Crystal, Space group, System, Method, Remark, Result
gas-phase electron-impact dissociative ionization e + SnBr4 → SnBr3⁺ + Br + 2e, -, -, r2SCAN-D4//ωB97X-D3(BJ), not checked against measurements, thermodynamic energy threshold E_thr at 0 K 11.22 eV
Ir, Fm-3m, "Ti-O pair (Ti on Ir's site and O off-centre on a vacant Ir site), 108-site supercell", r2SCAN, -, Ti–O interatomic distance (most energetically favourable geometry identified) 1.87 Å
the gas-phase dissociative ionization e⁻ + GaMe(OH)2 → GaMe(OH)⁺ + OH + 2 e⁻, -, -, B2GP-PLYP-D3(BJ)//ωB97X-D3(BJ), not checked against measurements, thermodynamic energy threshold E_thr at 0 K 11.17 eV
gaseous MoF4(NH2), -, name: amidotetrafluoromolybdenum, binary-encounter-Bethe (BEB) theory on Hartree-Fock orbitals with an ωB97M-V threshold, not checked against measurements; Hartree-Fock's electronic state may differ from DFT's, σ_max (total electron-impact ionization) 9.40 Å²; electron kinetic energy at the ionisation cross-section peak (E_peak) 114 eV
the gas-phase reaction GaH2(NH2) → GaH2 + NH2, -, -, PBE0-D3(BJ), not checked against measurements, "bond-breaking enthalpy at 298 K 381.1 kJ/mol; ΔS(298 K, 1 bar) for the reaction 156 J/(mol K)"
cubic copper, #225, "solute element Al at the (100)-oriented free surface, on unreconstructed stepped (9 -1 1) with 11.4 Å terraces and step edges parallel to [011], one Al every 7.6 Å along the step direction", RPBE on rescaled PBEsol geometries, not checked against measurements, "energy gain on moving from the preferred terrace site to the preferred step site (positive if more stable at the step) 0.10 eV; change in step energy per unit length on moving Al from the terrace to the step -13 meV/Å; log10 of the step-to-terrace site occupancy ratio (most stable site of each, dilute Boltzmann estimate at 25 °C) 1.7; log10 of the step-to-terrace site occupancy ratio (most stable site of each, dilute Boltzmann estimate at 200 °C) 1.1; log10 of the step-to-terrace site occupancy ratio (most stable site of each, dilute Boltzmann estimate at 400 °C) 0.8"
cubic Hg3Zr, #221, at the r2SCAN equilibrium geometry, PBEsol, the lattice has imaginary phonons at 295 K in one or more functionals, "ballistic-limit conductance per cross-sectional area, current crossing the (001) plane 0.622 ×10¹⁵ S/m²; ballistic-limit conductance per cross-sectional area, current crossing the (110) plane 0.664 ×10¹⁵ S/m²; ballistic-limit conductance per cross-sectional area, current crossing the (111) plane 0.675 ×10¹⁵ S/m²"
gas-phase dipolar dissociation e⁻ + RhBr(CO) → RhBr⁻ + CO⁺ + e⁻, -, -, CCSD(T)//ωB97X-D3(BJ), not checked against measurements; spin-contaminated, thermodynamic energy threshold E_thr at 0 K 14.23 eV
single Au adatom on the Au(100) surface, -, -, PBEsol, the same calculation in r2SCAN+rVV10 missed its lab check on barriers, hopping diffusion barrier E_hop along the lowest-barrier direction 0.744 eV; energy barrier for the exchange mechanism with a surface atom 0.350 eV
an O vacancy in amorphous Ga-Zn oxide (Ga:Zn = 2:1), -, mean over samples, HSE06 + transition-state theory with r2SCAN prefactors, a learned potential made the glass; not checked against measurements, "log D (base 10, D in cm²/s) at 100 °C with E_F pinned at the CBM and trapping in the 0 charge state -30.2; log D (base 10, D in cm²/s) at 200 °C with E_F pinned at the CBM and trapping in the 0 charge state -23.9; log D (base 10, D in cm²/s) at 300 °C with E_F pinned at the CBM and trapping in the 0 charge state -19.8; log D (base 10, D in cm²/s) at 400 °C with E_F pinned at the CBM and trapping in the 0 charge state -17.0"
am-Al2O3 with a surface F concentration of 7.2 at./nm², -, "Ga atom (bonded to 3 C, and to O of the surface) of intact adsorbed GaMe3, adsorbed at an areal density of 0.90/nm²", r2SCAN ΔSCF on r2SCAN+rVV10 geometries, "its lab check passed, but had no case like this; one small patch, and a learned potential made the glass; the surface is metastable, as it has a lower form; its calibration, in a metal, may not carry over; at best metastable, as a reacted form is lower; a bond of the surface opens", "E_B(Ga 2p3/2) (adsorbate-free surface E_vac = 0, calibrated to one experimental line) 1124.06 eV"
low-density amorphous InGaZnO4 (5.24 g/cm³), -, "O atom (bonded to 2 In and 1 Ga; 2.86 Å from the defect) at an O vacancy (charge 0; the missing O was bonded to 2 Ga and 1 Zn; nearest metals Zn at 1.5 Å, Ga at 1.5 Å, Ga at 2.6 Å, In at 3.3 Å and In at 3.8 Å)", r2SCAN, not checked against measurements; a learned potential made the glass; includes a lasting rearrangement of the glass; with the core hole its sign may differ, O 1s XPS binding energy shift (initial-state approximation) referenced to the mean of all O sites in the defect-free film -0.36 eV; defect-induced initial-state shift in the O 1s binding energy of the same atom -0.38 eV